Computed values

Calculations on AlB3P4 [P-43m] with PET-OMat-S (machine-learned potential) yield an energy of mixing from BP and AlP in the F-43m structure of 255.9 meV/atom.
Calculations on AlBP2 [P-4m2] with DFT-PBEsol (remark: doubtful: the cell and its end members may not have kept one structure) yield an energy of mixing from BP and AlP in the F-43m structure of 260.4 meV/atom.